crystal; space group; system; functional; remark; result
fcc metallic silver; -; diffusion of Ag-site Pt via Ag vacancies, path: the lowest for long-range travel; RPBE; "a rival form or path lies close; the same calculation in PBEsol missed its lab check"; "lowest principal value of the migration dipole tensor, P_saddle − ⟨P_ground⟩ with the ground state averaged over its orientations (positive when it dilates the lattice) -0.5 eV; intermediate principal component of the activation elastic dipole, saddle point minus orientation-averaged ground state (positive if it expands the crystal) 0.7 eV; maximum eigenvalue of the elastic dipole difference P_saddle − ⟨Pgs⟩, with ⟨ ⟩ the average over orientations (positive = expansive) 5.8 eV"
a-In2O3; -; reaction In-O + HCl → In-Cl + H-O of one molecule with one In-O bond, for one 2.27 Å In–O linkage taken as typical, its attacked In having 5 bonds to O and its outgoing O bridging 4 In at 89°, 92° and 115° to the linkage; r²SCAN+rVV10; "this method missed its lab check on reaction energies; a learned potential made the glass; other bonds change too; the search is unsure in glasses with a metal; the molecule falls apart with no barrier"; "Gibbs free energy of reaction at 25 °C with each gas at 1 bar 1.62 eV; Gibbs free energy of reaction at 400 °C with each gas at 1 bar 2.23 eV; Gibbs free energy of reaction at 900 °C with each gas at 1 bar 3.03 eV"
the reaction (CH3)2NNH2* → N(CH3)2* + NH2* on Mo(110) precovered with 1.1 PhMe per nm²; -; 1.75 nm² cell; RPBE//rev-vdW-DF2; any barrier to entering the layer is left out; TS energy vs. gas-phase reactant -0.05 eV
the first transition state in the aqueous cleavage of the In-N bond of InF2(H2O)-NHIn(OH)2(H2O) (a cluster model of InN) by H3PO4; -; "3 further explicit waters, etchant at 1 mol/L, a path on which the metal first binds the new group; at this point: In-O forms"; ωB97M-V/SMD//B3LYP-D4; -; "WBI(In–N_leaving) 0.51; intrinsic atomic orbital (IAO) charge on the In center 1.64 e; intrinsic atomic orbital (IAO) charge of the departing nitrogen -0.99 e; forming-bond In–O Wiberg index 0.08"
monoclinic HfO2; P21/c; F on O's site next to Mg on Hf's site, charge 0, spin 1/2, on the O site with 3 Hf at a mean 2.08 Å, about C1 symmetry, nucleus: Hf with 7 O at 2.03 to 2.22 Å, 2.17 Å from the atom with the most spin; PBEsol on HSE06 geometries; "this charge is never the stable one; the isotropic part lacks core polarization"; "A_iso(¹⁷⁷Hf) -15.2 MHz; axial part (A∥ − A_iso)/2 of the ¹⁷⁷Hf hyperfine tensor -0.49 MHz"
aqueous-phase peracetic acid oxidation of the Ge-Sn bond in a Ge(OH)3-SnH3 cluster representing GeSn; -; 1 M etchant, +3 explicit H2O, multi-step oxidation; r²SCAN-D4/SMD//B3LYP-D4; this method missed its lab check; "Gibbs free energy of the intermediate (adduct) relative to the separated reactants at 25 °C 31.6 kJ mol⁻¹; Gibbs energy of the second transition state relative to the separated reactants, Sn-O forms, Ge-Sn breaks, O-O breaks and 2 H transfers, 25 °C 49.9 kJ mol⁻¹"
N2* → 2 N* on the Al-terminated (10-11) surface of Ni2Al3; -; -; harmonic transition-state theory on optB88-vdW//rev-vdW-DF2; the same calculation in rev-vdW-DF2 missed its lab check on barriers; "log10 of the forward rate constant in s⁻¹ at 200 °C 2.1; log10 of the forward rate constant in s⁻¹ at 300 °C 4.1; log10 of the forward rate constant in s⁻¹ at 400 °C 5.4; log₁₀(k_−1/s⁻¹), reverse step, per site with θ = 1 for each reacting adsorbate, T = 300 °C -22.8; log10 of the reaction probability per incident gas molecule at 300 °C -1.2"
initially bare TiN(100), then modified (N replaced by 2 O: 8.4 per nm²); -; recoil ejection of O from the surface, kick along the outward normal to the O atom, which has 3 O-Ti bonds to the surface and lies 0.21 Å below the highest atom, 0.71 nm² cell at 0 K, one trajectory after a recoil of 11.51 eV; r²SCAN molecular dynamics; -; "height of the O atom above its initial position at 48.95 fs 3.52 Å; height of the O atom above its initial position at 63.02 fs 4.06 Å"
α-cristobalite SiO2(101) with 4.9 single silanols per nm²; -; "band of the torsion of OH bonded to Si (mixed with the bend of OH bonded to Hf and Zr; one mode per cell) at the reacting site after the step Zr-O-H* + HfCl4 → Zr-O-HfCl3* + HCl (earlier: ZrCl4 binds at O-H and loses Cl as HCl, then H2O replaces the grafted group's Cl with OH, releasing HCl (three times)), 1.6 nm² cell"; rev-vdW-DF2; "not checked against measurements; the product may have lower forms; less sure, as it couples to atoms that were held"; IR band intensity per simulation cell (electric field along the surface normal) 2.5 km/mol
amorphous Ga2O3; -; "O atom (bonded to 2 Ga; to 3 Ga without the defect; 2.95 Å from the defect) at an O vacancy holding two H (charge +2; as one H on metal and a hydroxyl; the missing O was bonded to 3 Ga; nearest metals Ga at 1.7 Å, Ga at 2.1 Å, Ga at 2.9 Å, Ga at 3.3 Å and Ga at 3.4 Å)"; LAK on r²SCAN geometries; "such values missed their lab check; a learned potential made the glass"; ¹⁷O C_Q 5.21 MHz
monoclinic zirconium(IV) oxide; -; Au incorporated on the Zr sublattice, charge +2, spin 1/2, about C1 symmetry, nucleus: O with 3 Zr at 2.17 to 2.24 Å, with the most spin; hybrid DFT (HSE06); -; "¹⁷O Fermi contact term -48.6 MHz; ¹⁷O dipolar hyperfine coupling T (A∥ = a_iso + 2T) -122 MHz; nuclear quadrupole coupling constant of ¹⁷O -13.4 MHz; η_EFG 0.05; ∫(ρ↑ − ρ↓) dV over the atom's Voronoi cell 0.805 electrons; s-projected spin magnetization within the atom's PAW sphere 0.012 electrons"
alpha-calcium difluoride; -; O-F pair (O_F–F_i), charge 0, atom: Ca with 7 F at 2.29 to 2.34 Å and 1 O at 2.67 Å, 2.7 Å from the defect; HSE06 ΔSCF on r²SCAN geometries; "such values missed their lab check, which had only other elements; the ground state's spin is unsure"; Ca 2p core-level binding energy shift from the defect-free crystal 0.24 eV
clean alpha-Al2O3 (0001); -; ordered monolayer of the carboxylic acid C12H25NO2 (R-COOH → RCOO* + H*, R = 11-aminoundecyl, H* on a surface anion), grafting density 2.56 molecules/nm², 1 per simulation cell; rev-vdW-DF2; not checked against measurements; "energy change per molecule on reaction of the gas with the uncoated surface (negative if energy is released) -3.06 eV; ΔE_rxn per unit area (vs uncoated surface + gas, negative if exothermic) -7.8 eV/nm²"
reaction Co(tmeda)Cl2* → Co(tmeda)Cl* + Cl* on Si-terminated CoSi2(111) precovered with 8.1 Cl per nm²; -; 1.49 nm² cell, tmeda: tetramethylethylenediamine; harmonic transition-state theory on optB88-vdW//rev-vdW-DF2; "the same calculation in rev-vdW-DF2 missed its lab check on clean surfaces' barriers; the surface itself rearranges; the barrier may be far too high, as the path may not begin at the reactant's lowest pose; only an estimate, as no saddle converged; may be too fast, as any rise to the separated fragments isn't counted"; "log10 of the forward rate constant in s⁻¹ at 200 °C -8.6; log10 of the forward rate constant in s⁻¹ at 300 °C -4.9; log10 of the forward rate constant in s⁻¹ at 400 °C -2.4"
otherwise chlorine-covered germanium (001)-(2×1) surface; -; reaction Si3H8(g) → SiH(SiH3)2* + H* (dissociative adsorption) at the two atoms of one dimer (bare Ge and bare Ge), 2.56 nm² supercell; transition-state theory on rev-vdW-DF2//r²SCAN+rVV10; r2SCAN+rVV10 missed its lab check on barriers; "base-10 logarithm of the per-site rate (s⁻¹, per free site) of barrier crossing from the gas at 1 Torr and 300 °C 1.6; base-10 logarithm of the per-site rate (s⁻¹, per free site) of barrier crossing from the gas at 1 Torr and 400 °C 1.5; base-10 logarithm of the per-site rate (s⁻¹, per free site) of barrier crossing from the gas at 1 Torr and 500 °C 1.4; log10 of the surface reaction rate constant in s⁻¹, starting from the adsorbed state, at 300 °C 7.4; log10 of the surface reaction rate constant in s⁻¹, starting from the adsorbed state, at 400 °C 8.2; log10 of the surface reaction rate constant in s⁻¹, starting from the adsorbed state, at 500 °C 8.8"
WC-type TaN with Si substituted on Ta sites at the (10-11) twin boundary; -; substituted for Ta where the boundary is most open, one solute atom per 0.90 nm² of grain boundary; DFT (r2SCAN); not checked against measurements; segregation energy from substitutional solution in the TaN bulk (negative when the solute is bound) -1.10 eV
•N≡Ga3 dangling bond with an added F, near the interface of Al2SiO5 on GaN(0001); -; in the GaN, 1.2 Å away from interface 2 with Al2SiO5, nitrogen face (000-1); hybrid DFT (HSE06); "one site in one model; the passivant doesn't stay bonded at the defect; the defect moves or rebonds away from this site; its depth differs with its charge; this method missed its lab check"; Fermi contact coupling of 14N at the atom carrying the most spin, charge state -1 36.5 MHz
4H-carborundum; P63mc, no. 186; Be-Ti pair (Be_Si–Ti_Si), Si_h–Si_k site pair, M(q = 0) = 2 μ_B, M(q = -1) = 1 μ_B; hybrid DFT (HSE06); the spin is unsure; "ΔQ (0/-1) 0.98 amu^½ Å; ΔR_max between charge states 0 and -1 0.20 Å"
an adlayer of Cp on Mo/Si-terminated tetragonal MoSi2(110); -; 1.61 nm² cell; rev-vdW-DF2; "the surface itself rearranges; a forced packing, past saturation"; "work function at a coverage of 5.6 per nm² 4.07 eV; average Bader charge per adsorbate at a coverage of 5.6 nm⁻² -0.73 e"
CH3-terminated Si(111) (one CH3 per top-layer Si); -; etch step (*Si)3Si(CH3) + HCl(g) → (*Si)3SiCl + CH4(g) (HCl replacing CH3), cell area 1.15 nm²; HSE06-D3(BJ)//r²SCAN+rVV10 with a ωB97M-V cluster correction; "r2SCAN+rVV10 missed its lab check on barriers; a lower path may exist"; "activation energy from the adsorbed state 2.17 eV; ETS (relative to separated reactants) 2.04 eV; Ea,rev (from adsorbed products) 3.43 eV; overall activation barrier including desorption (largest uphill energy difference from any state to a later one) 2.17 eV"
CF4/β-Si3N4(0001) (clean surface); -; coverage 0.67 per nm², reacted: split into CF2 (on N) and 2 × F (on Si), 2 C-F bonds opened; RPBE-D3//r²SCAN+rVV10; "not checked against measurements; the surface is metastable, as it has a lower form; other products may be lower"; E_ads for reactive adsorption from the gas phase (negative if exothermic) -5.03 eV
cubic yttrium sesquioxide; Ia-3, no. 206; Fe incorporated on the Y sublattice, on Y bonded to 6 O at 2.28 Å on average, magnetization 4 μB per cell at charge -1 and 3 μB per cell at charge -2, not the lowest-energy form at charge -1; hybrid DFT (HSE06); "the host also self-traps holes; such values missed their lab check"; full width at half maximum of the emission band at 0 K for hole capture at charge -2 0.52 eV
gaseous Hf(MeCp)2Me(OMe); -; name: methoxo(methyl)bis(methylcyclopentadienyl)hafnium; G0W0@ωB97X-D3(BJ)//ωB97X-D3(BJ); not checked against measurements; "ionisation energy of occupied level 1, counted from the highest, degenerate levels grouped 8.1 eV; ionisation energy of occupied level 2, counted from the highest, degenerate levels grouped 8.6 eV; ionisation energy of occupied level 3, counted from the highest, degenerate levels grouped 9.3 eV; ionisation energy of occupied level 4, counted from the highest, degenerate levels grouped 10.1 eV; ionisation energy of occupied level 5, counted from the highest, degenerate levels grouped 10.3 eV; ionisation energy of occupied level 6, counted from the highest, degenerate levels grouped 12.3 eV"
acetylacetone (enol) adsorbed on bare ZrN(100); -; coverage 0.73 per nm², intact; vdW-DF2; the same calculation in r2SCAN+rVV10 missed its lab check; ΔE_ads (negative means binding) -2.65 eV
HfZrO4; Cmmm; W on Hf's site; r²SCAN with HSE06 band edges; "a charge may not be stable; the carriers may be the host's own; a further charge may be stable"; lowest value of q among the stable charge states -3 e
AlSc; Pm-3m, no. 221; Li diffusion by exchange with a vacancy, occupying the Sc lattice site, associated with a missing Sc atom; PBEsol on r²SCAN geometries; "not checked against measurements; the whole cell distorts, so it may depend on the cell's size; an upper bound; activation energies built on it missed their lab check"; "Em (3D) 1.77 eV; E_saddle,max (solute hops) − E_min (solute–vacancy pair) 1.21 eV"
quartz-type germanium(IV) oxide; -; Al-vacancy pair (Al_Ge–V_O), charge 0, spin 1/2, about C1 symmetry, nucleus: O with 2 Ge at 1.74 to 1.76 Å, 1.76 Å from the atom with the most spin; r²SCAN on HSE06 geometries; in a test radical the isotropic part was over 25% off the all-electron value; "¹⁷O Fermi contact term -81.7 MHz; ¹⁷O dipolar hyperfine coupling T (A∥ = a_iso + 2T) -12.8 MHz"
aqueous-phase Si–F hydrolysis of Si(OH)3-F by H2O; -; 1 extra explicit H2O, pure water, associative mechanism; DLPNO-CCSD(T)/CBS//B3LYP-D4 plus ωB97M-V/SMD solvation; "this method missed its lab check; the change with temperature is unreliable"; "log₁₀(k_TST/s⁻¹) per bond (pure H₂O, 80 °C) -4.3; log₁₀(k_TST/s⁻¹) per bond (pure H₂O, 160 °C) -2.6"
amorphous tin zinc oxide (Sn:Zn = 1:2 in atomic ratio) with interstitial hydrogen; -; N = 154 atoms, sample 6, EF − E_CBM = 0, with respect to ½H2; DFT (r2SCAN); "a learned potential made the glass; the activation energy is too high, to judge by measurements on In-Ga-Zn oxides"; ΔEf(min) + ΔEm(long-range) for charge state +1 0.07 eV
bare SnO2 rutile (110); -; etch step Br2(g) → Br (on 1 O) + Br (on 1 Sn) (Br2 breaking its Br-Br bond), cell area 1.29 nm²; RPBE//r²SCAN+rVV10; "not checked against measurements; sensitive to the slab's thickness"; "reactant adsorption energy (negative if bound) -0.19 eV; relative energy of the product (separated reactants = 0) -0.05 eV"
interstitial H near the interface of SiO2 on Si(001) (model 2); -; 1.3 Å into the Si from interface 1, bonded to 2 Si at charge +1, bonded to 1 Si at charge -1; TASK; "one site in one model; the same calculation in HSE06 missed its lab check"; effective correlation energy U for defect charge q = 0 0.29 eV
the aqueous cleavage of the Si-N bond of Si(NH2)2(OH)-NHSiH3 (a cluster model of silicon nitride) by HF2⁻; -; 6 further explicit waters, etchant at 1 mol/L, associative path; ωB97M-V/SMD//B3LYP-D4; "this method missed its lab check; the change with temperature is unreliable; probably overstates the barrier, as another protonated group would leave first; a lower path may exist; ωB97M-V's Si-N barriers are far below those from measured etch rates"; "ΔG‡(80 °C, largest rise from reactants or any earlier minimum) 72.4 kJ mol⁻¹; per-bond log10 TST rate (rate in s⁻¹) for 1 M etchant at T = 80 °C 2.2"